Task: estimate the r2SCAN meta-GGA result for SnGeC in P-3, no. 147.
Answer: calculated density 5.06 g/cc, energy above the convex hull of competing phases 48 meV/atom, cohesive energy 4.87 eV per atom and N(EF) 0.02 per eV per atom

Task: estimate the r2SCAN meta-GGA result for Pt4Ge in I4/mmm, no. 139.
Answer: calculated density 17.60 g/cc, energy above the convex hull of competing phases 12 meV/atom, cohesive energy 5.57 eV per atom and N(EF) 0.47 per eV per atom

Task: estimate the r2SCAN meta-GGA result for Er4MgCo in F-43m, no. 216.
Answer: calculated density 8.38 g/cc and N(EF) 0.96 per eV per atom

Task: estimate the r2SCAN+rVV10 result for GeTaWS7 in P2/m, no. 10.
Answer: calculated density 5.30 g/cc, energy above the convex hull of competing phases 69 meV/atom, cohesive energy 4.94 eV per atom and N(EF) 0.09 per eV per atom

Task: estimate the r2SCAN meta-GGA result for Sr2TaP2 in Cm.
Answer: calculated density 5.48 g/cc, energy above the convex hull of competing phases 127 meV/atom, cohesive energy 4.68 eV per atom and N(EF) 0.28 per eV per atom

Task: estimate the r2SCAN meta-GGA result for La3Ru7 in P21/m, no. 11.
Answer: calculated density 8.92 g/cc, energy above the convex hull of competing phases 86 meV/atom, cohesive energy 5.65 eV per atom and N(EF) 0.69 per eV per atom

Task: estimate the r2SCAN+rVV10 result for KCdOF in P63mc, no. 186.
Answer: calculated density 4.43 g/cc, energy above the convex hull of competing phases 193 meV/atom and cohesive energy 3.44 eV per atom

Q: What does r2SCAN+rVV10 give for La2HfO4 in C2/m, no. 12?
A: The calculated density is 7.07 g/cc, the energy above the convex hull of competing phases is 70 meV/atom, the cohesive energy is 7.26 eV per atom and the N(EF) is 0.00 per eV per atom.

Q: What does r2SCAN meta-GGA give for Ca3SiSe5 in R-3m, no. 166?
A: The calculated density is 3.68 g/cc, the energy above the convex hull of competing phases is 118 meV/atom and the cohesive energy is 4.22 eV per atom.

Task: estimate the r2SCAN meta-GGA result for Ca2Al2SiO6(OH)2 in I-42m.
Answer: calculated density 2.83 g/cc, energy above the convex hull of competing phases -2 meV/atom and cohesive energy 5.78 eV per atom
In experiments on Ca2Al2SiO6(OH)2 (bicchulite, I-43m), the density is 2.824 g/cm³ (X-ray density).

Q: What does r2SCAN meta-GGA give for LaMg2GaO5 in P-1?
A: The calculated density is 5.62 g/cc, the energy above the convex hull of competing phases is 78 meV/atom and the cohesive energy is 5.60 eV per atom.

Task: estimate the r2SCAN meta-GGA result for beta-Li3Sb.
Answer: calculated density 3.38 g/cc, energy above the convex hull of competing phases 10 meV/atom and cohesive energy 2.55 eV per atom
In the lab, it shows a density of 3.29 g/cm³ (β).

Task: estimate the r2SCAN meta-GGA result for Nd5Co7BH9 in P4/nmm, no. 129.
Answer: calculated density 6.73 g/cc, energy above the convex hull of competing phases 36 meV/atom and N(EF) 0.47 per eV per atom

Q: What does GGA-PBEsol give for Ta6Co6Si in R-3m?
A: The calculated density is 14.12 g/cc and the N(EF) is 0.83 per eV per atom.

Q: What does r2SCAN meta-GGA give for Ga3AlO6 in C2/c, no. 15?
A: The calculated density is 5.44 g/cc and the cohesive energy is 5.30 eV per atom.

Q: What does r2SCAN meta-GGA give for Ga2SiO5 in Pnnm, no. 58?
A: The calculated density is 4.42 g/cc, the energy above the convex hull of competing phases is 19 meV/atom and the cohesive energy is 5.49 eV per atom.

Task: estimate the r2SCAN+U+rVV10 result for CdMnGeO4 in P4122, no. 91.
Answer: calculated density 6.09 g/cc and energy above the convex hull of competing phases 9 meV/atom

Task: estimate the r2SCAN meta-GGA result for AmCo2 in I41/amd, no. 141.
Answer: calculated density 12.64 g/cc, energy above the convex hull of competing phases 36 meV/atom, cohesive energy 3.88 eV per atom and N(EF) 1.31 per eV per atom

Q: What does r2SCAN meta-GGA give for BaSnNbN3 in C2?
A: The calculated density is 5.64 g/cc, the energy above the convex hull of competing phases is 1 meV/atom and the cohesive energy is 5.23 eV per atom.

Task: estimate the r2SCAN meta-GGA result for LaFe2Ge2 in I4/mmm.
Answer: calculated density 7.17 g/cc, cohesive energy 4.64 eV per atom and N(EF) 0.552 per eV per atom

Q: What does r2SCAN meta-GGA give for V12Fe5B2 in Cmmm?
A: The calculated density is 6.60 g/cc, the cohesive energy is 5.08 eV per atom and the N(EF) is 0.574 per eV per atom.

Task: estimate the r2SCAN+U result for Co3O2(BO3) in Pbam.
Answer: calculated density 5.36 g/cc and energy above the convex hull of competing phases 27 meV/atom

Q: What does r2SCAN meta-GGA give for CaIrO3F in Pca21, no. 29?
A: The calculated density is 6.74 g/cc, the energy above the convex hull of competing phases is 34 meV/atom and the cohesive energy is 5.19 eV per atom.

Task: estimate the r2SCAN meta-GGA result for PtHfIrO6 in P312, no. 149.
Answer: calculated density 10.92 g/cc, energy above the convex hull of competing phases 193 meV/atom, cohesive energy 5.62 eV per atom and N(EF) 0.08 per eV per atom

Task: estimate the r2SCAN+rVV10 result for Pb3ZrO5 in P21/c, no. 14.
Answer: calculated density 8.55 g/cc, energy above the convex hull of competing phases 38 meV/atom and cohesive energy 5.36 eV per atom

Q: What does r2SCAN+rVV10 give for V3As2Se3 in P63/mmc?
A: The calculated density is 5.90 g/cc, the energy above the convex hull of competing phases is 253 meV/atom, the cohesive energy is 4.20 eV per atom and the N(EF) is 0.51 per eV per atom.

Task: estimate the r2SCAN meta-GGA result for AlF in P4/mmm.
Answer: calculated density 2.81 g/cc, energy above the convex hull of competing phases 78 meV/atom, cohesive energy 4.74 eV per atom and N(EF) 0.14 per eV per atom

Q: What does r2SCAN+rVV10 give for Hf3MoAs6 in P4/nmm?
A: The calculated density is 9.87 g/cc, the energy above the convex hull of competing phases is 129 meV/atom, the cohesive energy is 5.14 eV per atom and the N(EF) is 0.44 per eV per atom.

Task: estimate the r2SCAN meta-GGA result for BaNb2Ni in P4bm, no. 100.
Answer: calculated density 5.53 g/cc, energy above the convex hull of competing phases 73 meV/atom, cohesive energy 4.94 eV per atom and N(EF) 0.98 per eV per atom

Task: estimate the r2SCAN+rVV10 result for CuMg3SbF5 in P4/nbm.
Answer: calculated density 4.31 g/cc, energy above the convex hull of competing phases 231 meV/atom, cohesive energy 4.40 eV per atom and N(EF) 0.08 per eV per atom

Q: What does r2SCAN meta-GGA give for Rb2NiSe3 in Pnma, no. 62?
A: The calculated density is 4.32 g/cc.

Q: What does r2SCAN+rVV10 give for Y2ScNi2Bi5 in P3m1, no. 156?
A: The calculated density is 8.92 g/cc, the energy above the convex hull of competing phases is 34 meV/atom, the cohesive energy is 4.18 eV per atom and the N(EF) is 0.19 per eV per atom.